Computed values

Zn3BeS4 (I-42m, No. 121) (temperature: 600, bands: hse06, carriers: electrons, doping: 19) was studied in phonons at Γ and the response to a field (r²SCAN+rVV10), where its static permittivity entered in the AMSET transport calculation equals 8.2 and its polar phonon effective energy ħω_eff equals 46 meV.
Within r2SCAN, Ti4Re3Ni (Im-3m, No. 229) (remark: the magnetic order is undecided) is found to have a maximum local moment m_max of 0.34 μ_B, a volume magnetization μ_0M of 0.04 T, a Fermi-level spin polarization magnitude of 5 % and an energy of the lowest non-ferromagnetic order relative to the ferromagnetic state of 3 meV per magnetic atom.
the Zr2N (21-31) surface (P-31m, No. 162) was studied in r2SCAN, where its workfunction equals 3.5 eV.
joséite-B (Bi4Te2S) was studied in r²SCAN+D4, with independent particles, where its k_film(193 nm) equals 1.25 and its optical constant n of the film at a wavelength of 193 nm equals 0.79.
CaAgVO4 (Pnma, No. 62) was studied in r2SCAN, where its shear elastic modulus equals 35 GPa and its Young's modulus equals 93 GPa.
WNCl3 (P-1, No. 2) was studied in HSE06+D3, where its volume equals 24 Å3/atom.
Within r2SCAN, the (20-1) surface of AgGa(SeO4)2 (C2/m) is found to have a surface energy per unit area of 0.5 J/m².
Within r²SCAN+U, M'-LuTaO4 (P2/c, No. 13) is found to have a calculated band gap of 4.6 eV.
Ti3MoNi (R3m) was studied in r2SCAN, where its volume equals 15 Å3/atom.
Within r²SCAN+rVV10, MgCd2ZnS4 (I-4) is found to have a κ_L along the highest-κ direction at 300 K (r2SCAN, BTE) of 8.24 W/m-K.
Within r²SCAN+U, RaMgCrF7 (P2_1/c, No. 14) is found to have a shear elastic modulus of 34 GPa and a Young's modulus of 88 GPa.
MgMn2As2 (P-3m1, No. 164) was studied in r2SCAN, where its K_0 equals 63 GPa.